DFT results

Ca2La2Ag2SeS5 [Cm] / SevenNet-0 (machine-learned potential) / lowest ω_opt(Γ) (< 0 if imaginary) 32.78 cm^-1
ZrWGe2Si2 [C2/m] / PET-OMAD-S (machine-learned potential) / lowest ω_opt(Γ) (< 0 if imaginary) 143.2 cm^-1